r2SCAN+rVV10 predicts that Al5Mn4Si3 (P4mm, no. 99) has a formation energy of -0.29 eV/atom.
r²SCAN gives ScAsS (P3m1, no. 156) a formation energy of -1.49 eV/atom.
r²SCAN gives TlBiO2 (C2/c) a formation energy of -1.05 eV/atom.
r2SCAN+rVV10 gives Tl2SiTe3 (Pnma) a formation energy of -0.23 eV/atom.
r2SCAN+rVV10 gives Lu2SeS2 (Immm, no. 71) a formation energy of -2.25 eV/atom.
r²SCAN gives Tm5AsS5 (C2/m, no. 12) a formation energy of -2.26 eV/atom.
r2SCAN+rVV10 gives Sn3PtSe4S4 (P-3m1, no. 164) a formation energy of -0.44 eV/atom.
r²SCAN gives Cd4CeSr4LiP7 (R3m, no. 160) a formation energy of -0.99 eV/atom.
r²SCAN gives CaBeO2 (I-42d) a formation energy of -2.91 eV/atom.
r²SCAN predicts that CuYAsO (P4/nmm, no. 129) has a formation energy of -1.90 eV/atom.
r²SCAN predicts that MoO2 (I41/a, no. 88) has a formation energy of -2.11 eV/atom. Experiment gives MoO2 (P21/c) a formation enthalpy of -587.85 kJ/mol (298 K).
r²SCAN predicts that Sc8N7 (P-3m1, no. 164) has a formation energy of -2.03 eV/atom.